thorium nitride bromide (ThNBr) in P4/nmm, (0 0 1) facet by HSE06, with the vacuum from r2SCAN+rVV10 → ionization energy (HSE06) 6.49 eV, E_vac − E_CBM (HSE06, most stable face) 2.97 eV
Th2COF2(0 0 1) surface in P-4m2 by HSE06, with the vacuum from r2SCAN+rVV10 → ionization energy (HSE06) 4.09 eV, depth of the HSE06 conduction band minimum below the vacuum level 1.67 eV
Cu2IBr(0 0 1) surface in P4/nmm by HSE06, with the vacuum from r2SCAN+rVV10 → ionization energy (HSE06) 5.42 eV, E_vac − E_CBM (HSE06, most stable face) 2.90 eV
defect chalcopyrite zinc gallium selenide(1 0 0) surface by HSE06, with the vacuum from r2SCAN+rVV10 → ionization energy (HSE06) 6.96 eV, depth of the HSE06 conduction band minimum below the vacuum level 4.38 eV
TlYO2Br2 in P21/m, (001) surface by HSE06, with the vacuum from r2SCAN+rVV10 → ionization energy (HSE06) 8.14 eV, depth of the HSE06 conduction band minimum below the vacuum level 5.62 eV
gallium dichloride (GaCl2) in Pnna, (0 0 1) facet, against: Si by HSE06, with the vacuum from r2SCAN+rVV10 → ionization energy (HSE06) 7.61 eV, depth of the HSE06 conduction band minimum below the vacuum level 3.06 eV
lorandite (TlAsS2), (1 0 0) facet by HSE06, with the vacuum from r2SCAN+rVV10 → ionization energy (HSE06) 5.17 eV, E_vac − E_CBM (HSE06, most stable face) 2.99 eV
PdHf2S6(0001) surface in P-3m1, against: water by HSE06, with the vacuum from r2SCAN+rVV10 → ionization energy (HSE06) 6.35 eV, depth of the HSE06 conduction band minimum below the vacuum level 5.03 eV
wurtzite aluminum phosphide(10-10) surface, against: water by HSE06, with the vacuum from r2SCAN+rVV10 → ionization energy (HSE06) 6.14 eV, depth of the HSE06 conduction band minimum below the vacuum level 3.51 eV
CuAlGeSe4(1 0 0) surface in I-4 by HSE06, with the vacuum from r2SCAN+rVV10 → ionization energy (HSE06) 6.56 eV, E_vac − E_CBM (HSE06, most stable face) 4.51 eV
InAsO4 in P2/c, (010) surface by HSE06, with the vacuum from r2SCAN+rVV10 → ionization energy (HSE06) 9.74 eV, depth of the HSE06 conduction band minimum below the vacuum level 6.57 eV
sodium tetrathiostannate (Na4SnS4) in P-42_1c, (1 1 0) facet by HSE06, with the vacuum from r2SCAN+rVV10 → ionization energy (HSE06) 5.41 eV, E_vac − E_CBM (HSE06, most stable face) 2.20 eV
vacancy-ordered double perovskite potassium hexachloropalladate(IV) in Fm-3m, (1 1 1) facet, atoms: as cut by HSE06, with the vacuum from r2SCAN+rVV10 → ionization energy (HSE06) 7.26 eV, depth of the HSE06 conduction band minimum below the vacuum level 5.00 eV
AgGaP2S6(0 0 1) surface in C2 by HSE06, with the vacuum from r2SCAN+rVV10 → ionization energy (HSE06) 6.35 eV, depth of the HSE06 conduction band minimum below the vacuum level 4.45 eV
SbO(PO4) in C2/c, (1 1 0) facet, against: SiC by HSE06, with the vacuum from r2SCAN+rVV10 → ionization energy (HSE06) 12.18 eV, depth of the HSE06 conduction band minimum below the vacuum level 7.24 eV
BiSb3O4F12(0 1 0) surface in P1 by HSE06, with the vacuum from r2SCAN+rVV10 → ionization energy (HSE06) 10.99 eV, E_vac − E_CBM (HSE06, most stable face) 7.49 eV
BeGa2I4(1 0 -1) surface in P2_1, against: Si by HSE06, with the vacuum from r2SCAN+rVV10 → ionization energy (HSE06) 5.75 eV, depth of the HSE06 conduction band minimum below the vacuum level 2.78 eV
uranyl metavanadate (UV2O8) in C2/m, (0 0 1) facet by HSE06, with the vacuum from r2SCAN+rVV10 → ionization energy (HSE06) 9.43 eV, E_vac − E_CBM (HSE06, most stable face) 6.04 eV
TlBi(PO4)2(0 0 1) surface in I-4 by HSE06, with the vacuum from r2SCAN+rVV10 → ionization energy (HSE06) 8.31 eV, depth of the HSE06 conduction band minimum below the vacuum level 5.80 eV
NbS2Cl2 in P-1, (001) surface by HSE06, with the vacuum from r2SCAN+rVV10 → ionization energy (HSE06) 6.17 eV, E_vac − E_CBM (HSE06, most stable face) 3.65 eV
MoSI(1 0 0) surface in F-43m by HSE06, with the vacuum from r2SCAN+rVV10 → ionization energy (HSE06) 5.44 eV, E_vac − E_CBM (HSE06, most stable face) 3.56 eV
YInF6(0 1 0) surface in P2_1/m by HSE06, with the vacuum from r2SCAN+rVV10 → ionization energy (HSE06) 10.94 eV, depth of the HSE06 conduction band minimum below the vacuum level 3.88 eV
ThTeO4(1 0 0) surface in P2_1/c by HSE06, with the vacuum from r2SCAN+rVV10 → ionization energy (HSE06) 6.26 eV, E_vac − E_CBM (HSE06, most stable face) 1.42 eV
Ga2I3(1 1 0) surface in P2_1/c by HSE06, with the vacuum from r2SCAN+rVV10 → ionization energy (HSE06) 6.13 eV, E_vac − E_CBM (HSE06, most stable face) 3.10 eV